First-principles data

When Ni2O4Sr (P21/m, #11) is calculated with r²SCAN+U, the atomic volume is 12 Å³/atom.